crystal; case; experimental value; theory; remark; result
copper disulfide (110) (Pa3̄)/HgCdTe₂(100) (P4̄m2) [zincblende (110)] interface; -; -; r2SCAN+rVV10 with HSE06 band edges; this method failed a lab check: a barrier's change between two metals on one substrate; "n-type barrier height -0.04 eV; p-type barrier height 0.47 eV"
cobalt disilicide (110) (Fm3̄m)/NiSi₃P₄(102) (I4̄2m) interface; -; -; r2SCAN+rVV10 with HSE06 band edges; this method failed a lab check: a barrier's change between two metals on one substrate; "n-type barrier height 0.44 eV; p-type barrier height 0.47 eV"
P4/mmm MnIr(112) on Fm-3m Mg2Sn(110); -; -; r2SCAN+rVV10 with HSE06 band edges; this method failed a lab check: a barrier's change between two metals on one substrate; "n-type barrier height 0.13 eV; p-type barrier height -0.09 eV"
Fddd TiSi2(111) on P42/mnm TiO2(100); -; -; r2SCAN+rVV10 with HSE06 band edges; this method failed a lab check: a barrier's change between two metals on one substrate; "n-type barrier height 0.45 eV; p-type barrier height 2.92 eV"
W on GaN(0001); -; W on GaN: Schottky barrier for electrons 0.68 eV (298 K, recessed anode on AlGaN/GaN diode, metal contacts GaN channel sidewall, I-V); r2SCAN with HSE06 band edges; this method failed its lab check; "n-type barrier height 0.40 eV; p-type barrier height 2.75 eV"
scandium monogermanide/3C-SiC(001); -; -; r2SCAN with HSE06 band edges; this method failed its lab check; "n-type barrier height 0.39 eV; p-type barrier height 1.83 eV"
dicobalt silicide (100) (Pnma)/strontium zinc oxide (100) (Pnma) interface; -; -; r2SCAN+rVV10 with HSE06 band edges; this method failed a lab check: a barrier's change between two metals on one substrate; "n-type barrier height 1.48 eV; p-type barrier height 2.37 eV"
amorphous Ca0.8Si0.2O1.2 on Si; -; -; r2SCAN with hybrid band edges; "a learned potential made the glass; this method failed its lab check"; "conduction band offset (barrier for electrons) 1.657 eV; valence band offset (barrier for holes) 3.139 eV"
iron(110) (Im3̄m)/Ba₄As₂O(001) (I4/mmm) interface; -; -; r2SCAN+rVV10 with HSE06 band edges; this method failed a lab check: a barrier's change between two metals on one substrate; "n-type barrier height -0.10 eV; p-type barrier height 1.23 eV"
TiRe(111) (Pm3̄m)/tin sesquisulfide (001) (Pnma) interface; -; -; r2SCAN+rVV10 with HSE06 band edges; this method failed a lab check: a barrier's change between two metals on one substrate; "n-type barrier height 0.38 eV; p-type barrier height 0.84 eV"
Si(110)/NiSi₂(110) heterointerface with N atoms occupying Si sites; 1.59·10¹⁴ at./cm²; -; DFT (r2SCAN); "another sort of site lies lower; a lone dopant may differ; an idealized interface; this method failed its lab check"; "Schottky barrier height for electrons 0.52 eV; ΦBp 0.26 eV"
YPt₂/gallium arsenide (001); -; -; r2SCAN with HSE06 band edges; this method failed its lab check; "n-type barrier height 0.32 eV; p-type barrier height 0.90 eV"
ScPd₂Ga/silicon(110); -; -; r2SCAN with HSE06 band edges; this method failed its lab check; "n-type barrier height 0.54 eV; p-type barrier height 0.58 eV"
FeNi(101) (P4/mmm)/GST(0001) (P3̄m1) interface; -; -; r2SCAN+rVV10 with HSE06 band edges; this method failed a lab check: a barrier's change between two metals on one substrate; "n-type barrier height -0.09 eV; p-type barrier height 0.42 eV"
gallium arsenide with an amorphous La₀.₆Ta₀.₄O₁.₉ overlayer; -; -; r2SCAN with hybrid band edges; "a learned potential made the glass; this method failed its lab check"; "conduction band offset (barrier for electrons) 2.02 eV; valence band offset (barrier for holes) 2.621 eV"
single-layer tungsten disulfide with an amorphous Mg₀.₇Hf₀.₃O₁.₃ overlayer; -; -; r2SCAN with hybrid band edges; "a learned potential made the glass; this method failed its lab check"; "conduction band offset (barrier for electrons) 2.588 eV; valence band offset (barrier for holes) 1.318 eV"